* Ga2Al2AsP3 in Fmm2: HSE06+D4 (remark: doubtful: it includes the strain energy of another functional's geometry) mixing energy relative to GaAlAs2 and GaAlP2 in the P-4m2 structure 3.407 meV/atom
* AlGaAsP in I212121, no. 24: PW91 mixing energy relative to GaAlAs2 and GaAlP2 in the P-4m2 structure 3.876 meV/atom